Calculated properties

compound  space group  system  functional  remark  result
Sc<sub>3</sub>Zr<sub>3</sub>MnSb<sub>2</sub>  #189  pressurized to 2 GPa  PET-OMat-S (machine-learned potential)  -  V/N 21.5 Å³ per atom
Zn<sub>5</sub>CdGeO<sub>8</sub>  #71  -  WC  doubtful: it includes the strain energy of another functional's geometry  formation energy per atom -1.36 eV atom⁻¹
Sc<sub>2</sub>AgZn  #51  -  OFR2  doubtful: it includes the strain energy of another functional's geometry  formation energy per atom -0.33 eV atom⁻¹
ordered PuSe<sub>0.25</sub>S<sub>0.75</sub>  #221  +2.4% (001) biaxial strain  PBEsol  -  net spin moment 2.84 μB per atom
Hf<sub>6</sub>Al<sub>2</sub>PN  #12  -  r²SCAN  -  mean first-shell distance at the Hf site 2.344 Å
Ti<sub>2</sub>Cu<sub>3</sub>  #63  +1.5% [001]/[100] shear strain  PBEsol+DMFT  -  largest screened d-shell local moment in the paramagnetic phase 0.427 μ_B; maximum short-time (τ = 0) d-shell moment 1.715 μ_B; quasiparticle mass enhancement 1.396
MgRh4Al3  Cmmm  -  MS-PBEl  doubtful: it includes the strain energy of another functional's geometry  formation energy per atom -1.07 eV atom⁻¹
CdGaSbS  R3m  -  PBEsol  -  V/N 26.7 Å³ per atom
Pt<sub>2</sub>Al<sub>3</sub>  #164  -  PBEsol  -  density of states within about 0.2 eV of the Fermi energy 0.174 states/eV per atom
ordered Co<sub>3</sub>Al<sub>2.5</sub>Ga<sub>1.5</sub>  #6  ordered, space group Pm, 42% unlike pairs  r2SCAN+rVV10  doubtful: it includes the strain energy of another functional's geometry  energy difference ΔE with respect to the Pm arrangement having 75% dissimilar-atom pairs 3.470 meV per atom
WV<sub>3</sub>C<sub>2</sub>N<sub>2</sub>  #187  -  PET-OMat-S (machine-learned potential)  -  lowest ω<sub>opt</sub>(Γ) (< 0 if imaginary) 123.7 1/cm
La<sub>2</sub>ZnPtO<sub>6</sub>  #14  -  vdW-DF-cx  doubtful  electron band mass 1.34 m0